Simulation summary

Calculations on Al3ScC3 [P63/mmc, No. 194] (ε_[0001] = +0.5%, uniaxial) with PBEsol yield a softest optical mode frequency at q = 0 (negative if unstable) of 72.63 1/cm.
Calculations on Al4PAs2Sb [Pm, No. 6] with MACE-MPA-0 (machine-learned potential) yield a softest optical mode frequency at q = 0 (negative if unstable) of 72.65 1/cm.
Calculations on B6As5N [P31m, No. 157] with MACE-MPA-0+D3(BJ) (machine-learned potential) yield a softest optical mode frequency at q = 0 (negative if unstable) of 147.5 1/cm.
With PBEsol+D3, we obtain for a free-standing 2D crystal of GaSe a softest optical mode frequency at q = 0 (negative if unstable) of 54.70 1/cm.